crystal & space group & system & method & remark & result \\
\hline
tetragonal Rh$_5$HfY$_4$ & P4/mmm & (110) surface, 7.0 Å thick film & r²SCAN+D3(BJ) & - & density of states N(E) averaged over approximately E$_F$ ± 0.2 eV 0.642 states/eV per atom \\
trigonal AlB$_3$P$_2$As$_2$ & P3m1 & neutral arsenic vacancy (VAs) (3-fold site), 32-atom supercell, elemental reference states & DFT (r2SCAN) & - & E$_{form}$ 2.72 eV \\
monoclinic HfS$_3$ & P2$_1$/m & sulfur-site nickel (NiS) (site 3 of 3), dopant: Ni, 4.17% & rVV10 & - & lattice parameter a 5.141 Å; unit cell dimension b 3.627 Å; unit-cell edge length c 9.042 Å; doped-site bond distance d$_{avg}$, averaged over the 4 nearest neighbours 2.700 Å; relative change in mean atomic volume -0.444 % \\
orthorhombic ZnAuCaSr & Amm2 & (010) surface, 8.6 Å thick film & PBEsol+D3 & - & density of states N(E) averaged over approximately E$_F$ ± 0.2 eV 0.672 states/eV per atom \\
monoclinic Co$_4$AsP$_3$S$_4$ & Cm & - & PET-OMat-S (machine-learned potential) & - & cell volume per atom 14.0 A^3/atom \\
K2Ba2Hg2BiSb & P-4m2 & - & hybrid DFT (HSE06) & - & calculated density 6.091 g/cm^3; average nearest-neighbor distance 3.626 Å; mean separation ⟨d⟩ between bismuth and its 8 closest neighbors 3.648 Å; mean separation ⟨d⟩ between antimony and its 8 closest neighbors 3.621 Å \\
La6AlSb2 & P-62m & (10-10) surface, 14.7 Å film & DFT (r2SCAN) & - & E$_{surf}$ 0.77 J m-2 \\
AgSn5Sb4 & I4/mmm & (100) surface, 9.0 Å film & hybrid DFT (HSE06) & - & computed electronic band gap 0.00 eV \\
monoclinic ScNaP$_2$O$_7$ & C2 & - & DFT-LDA & - & computed electronic band gap 4.67 eV \\
orthorhombic AlInPAs & I2$_1$2$_1$2$_1$ & neutral aluminum vacancy (VAl), 32-atom supercell, elemental reference states & hybrid DFT (HSE06) & doubtful: it includes the strain energy of another functional's geometry & E$_{form}$ 5.47 eV \\
hexagonal Al$_3$PtY$_3$Si$_2$ & P-62m & neutral yttrium vacancy (VY), 27-atom supercell, elemental reference states & PET-MAD-S 1.6 (machine-learned potential) & - & E$_{form}$ 3.00 eV \\
monoclinic LaBrI$_2$ & P2$_1$/m & neutral lithium in an interstitial position (Li$_{\mathrm{i}}$), supercell of 32 atoms & DFT (r2SCAN) & doubtful: the moment doesn't fit the electron count, so bands are partly filled on this k-mesh & net spin magnetic moment per cell 0.780 μ_B; max. atomic spin moment m$_s$ 0.111 μ_B \\
L10 NiCo & - & - & DFT (PBEsol) & - & cell volume per atom 10.4 A^3/atom \\
trigonal Al$_4$SrBaO$_8$ & P-31m & neutral aluminum interstitial (Al$_{\mathrm{i}}$), supercell of 42 atoms & BEEF-vdW & - & computed width of the largest electronic gap close to E$_F$ 1.975 eV; computed occupied-unoccupied gap 0.789 eV \\
monoclinic Ti$_6$O & C2/m & oxygen-site chlorine (ClO), 1 out of 4 & OFR2 & - & density of states N(E) averaged over approximately E$_F$ ± 0.4 eV 0.902 states/eV per atom \\
zinc-blende BePo & F-43m & neutral beryllium vacancy (VBe), beryllium-rich, 32 atoms/cell & PET-MAD-S 1.6 (machine-learned potential) & - & E$_{form}$ 1.11 eV \\
orthorhombic Co$_3$Ba$_2$O$_5$ & Immm & - & DFT (PBEsol) & - & enthalpy of formation -1.55 eV/atom \\
tetragonal Co$_4$Y$_2$Si$_3$P & P4mm & neutral yttrium vacancy (VY) (next to 8 Co, 4 P and 4 Si), 40-atom supercell, elemental reference states & DFT (PBEsol) & - & E$_{form}$ 4.55 eV \\
rhombohedral Pt$_3$Ba$_8$S & R-3m & barium-site strontium (SrBa) (next to 2 Pt and 1 S), dopant: Sr, 12.5% & hybrid DFT (HSE06) & - & density of states N(E) averaged over approximately E$_F$ ± 0.4 eV 0.589 states/eV per atom \\
gamma AlTi & - & titanium-site ruthenium (RuTi), 1 out of 16 & DFT (r2SCAN) & - & density of states N(E) averaged over approximately E$_F$ ± 0.4 eV 0.783 states/eV per atom \\
cubic Zn$_2$AuZr & Fm-3m & - & hybrid DFT (HSE06) & - & density of states N(E) averaged over approximately E$_F$ ± 0.2 eV 0.385 states/eV per atom; avg. Fermi velocity v$_F$ 5.955 10⁵ m/s \\
LiScPdSn & F-43m & (110) surface, 6.8 Å film & HISS+SOC & doubtful: it includes the strain energy of another functional's geometry & E$_{surf}$ 1.19 J m-2 \\
Ti2Ag3 & P4/nmm & (110) surface, 7.1 Å film & DFT (PBEsol) & - & magnetization M 0.28 Bohr magnetons per atom \\
Mn2CoIn & F-43m & neutral Mn vacancy (next to 4 Co and 4 Mn), 32-atom cell, from the pure elements & AM05 & doubtful: it includes the strain energy of another functional's geometry & E$_{form}$ 1.99 eV \\